Calculated properties

## amorphous InGaZnO$_4$ generated with a cooling rate of 270 K/ps, Zn atom (neighbours O at 1.85, 1.93, 2.06 and 2.16 Å; nearest metal In at 2.98 Å; 2.73 Å from the defect) at interstitial H (charge +1; as a hydroxyl; nearest metals Zn at 2.6 Å, Zn at 2.6 Å, Zn at 2.7 Å, In at 2.9 Å and Ga at 3.1 Å)
r²SCAN results
remark: such values missed their lab check; a learned potential made the glass
⁶⁷Zn quadrupole coupling C_Q (eQV_zz/h): -33.0 MHz
quadrupolar asymmetry parameter η$_Q$: 0.70